{"formula": "polar orthorhombic HfO₂", "sg": "Pca2₁", "case": "interstitial Mn atom", "xc": "r²SCAN with HSE06 band edges", "remark": "a lower state may be missing; less sure for a partly filled d or f shell; the host's gap may be too narrow", "(3+/2+) CTL above the VBM [eV]": 2.56, "(3+/2+) CTL below the CBM [eV]": 3.52, "(2+/+) CTL above the VBM [eV]": 3.54, "(2+/+) CTL below the CBM [eV]": 2.54}